{"compound": "ordered PtTe₀.₅S₁.₅", "system": "sheet", "method": "DFT-PBE", "remark": "doubtful: the cell and its end members may not have kept one structure", "mixing enthalpy ΔH_mix with respect to PtTe₂ and PtS₂ in the same 2D structure [meV/atom]": 21.48}
{"compound": "Pt4Te5S3", "system": "sheet", "method": "DFT-PBE", "remark": "doubtful: the cell and its end members may not have kept one structure", "mixing enthalpy ΔH_mix with respect to PtTe₂ and PtS₂ in the same 2D structure [meV/atom]": 41.57}